DFT results

According to r2SCAN+rVV10, the reaction SiH2Cl2(g) + Cl* → H* + SiHCl3(g) (exchange with a surface group; the two bonds swap partners) at a surface Ge atom on Ge(001)-(2×1)-Cl surface (2.56 nm² surface cell) has a length of the new H-Ge bond in the product of 1.53 Å.